{"formula": "Rh (fcc) sigma-3 (111)[1-10] symmetric tilt grain boundary containing W", "case": "substituting for Rh on the boundary plane, one solute atom per 0.75 nm²", "xc": "r²SCAN", "remark": "this method missed its lab check", "segregation energy relative to a substitutional site in bulk Rh (negative = favorable segregation) [eV]": -0.02}